DFT results

Q: What does r2SCAN give for WFe4Ir in F-43m?
A: The sizes of spin moments (with spin-orbit coupling, W) is 0.71 μB, the sizes of spin moments (with spin-orbit coupling, Fe) is 2.50 μB, the sizes of spin moments (with spin-orbit coupling, Ir) is 0.35 μB and the net spin moment (with spin-orbit coupling) is 9.15 μB per formula unit.

Task: estimate the r2SCAN+rVV10 result for C12H8Br2S in Pc.
Answer: energy above hull 215 meV/atom, cohesive energy 5.02 eV/atom and density 2.06 g/cm³

Q: What does HSE06 give for triclinic ZnInGaTe$_2$Se$_2$ in P1, #1?
A: The calculated band gap is 1.9 eV.

Q: What does r2SCAN give for orthorhombic SmPtAl in Pnma, #62?
A: The nearest neighbours (Pt–Al) is 2.59 Å and the nearest neighbours (Sm–Pt) is 2.89 Å.

Task: estimate the r2SCAN+rVV10 result for trigonal LaIrI in P-3m1, #164.
Answer: quadrupole coupling size (I) 49.7 MHz and highest NQR line (I) 14.9 MHz

Q: What does r2SCAN give for cubic Ti$_4$P$_3$ in I-43d, #220?
A: The states at the Fermi level is 0.62 per eV per atom.

Q: What does r2SCAN+U give for rhombohedral Zn$_2$GaV$_3$O$_8$ in R-3, #148?
A: The field gradient Vzz (Zn) is 1.33 ×10²¹ V/m², the field gradient's asymmetry (Zn) is 0.00, the quadrupole coupling size (Zn) is 3.92 MHz, the highest NQR line (Zn) is 1.18 MHz, the field gradient Vzz (Ga) is -1.41 ×10²¹ V/m² and the field gradient's asymmetry (Ga) is 0.00.

Q: What does r2SCAN+U give for Ag3Ni2PtO6 in C2/m?
A: The electrons per atom (filled shells, Ag 4d) is 9.7, the band centre from the Fermi level (filled shells, Ag 4d) is -3.60 eV, the electrons per atom (filled shells, Ni 3d) is 8.2, the band centre from the Fermi level (filled shells, Ni 3d) is -2.93 eV, the electrons per atom (filled shells, Pt 5d) is 7.6 and the band centre from the Fermi level (filled shells, Pt 5d) is -3.93 eV.

Q: What does HSE06 give for monoclinic Tl$_3$Nd$_2$PmSe$_6$ in C2/m, #12 (remark: 4f levels left out)?
A: The calculated least direct gap is 2.39 eV, the calculated band gap with spin-orbit coupling is 1.62 eV and the calculated least direct gap with spin-orbit coupling is 2.21 eV.

Q: What does r2SCAN give for tetragonal Ti$_3$TaCo$_2$ in P4/mmm, #123?
A: The reflectance (450 nm) is 53 %, the reflectance (550 nm) is 51 %, the reflectance (633 nm) is 53 % and the reflectance (650 nm) is 54 %.

Task: estimate the r2SCAN result for orthorhombic Sr$_2$Pd$_4$Zn$_5$ in Fmmm, #69.
Answer: mean Bader charge (Sr) 1.40 e, mean Bader charge (Pd) -0.83 e and mean Bader charge (Zn) 0.10 e

Q: What does r2SCAN give for tetragonal Ni$_2$Rh$_5$Pt in I4/mmm, #139?
A: The energy of formation is 0.0 eV/atom.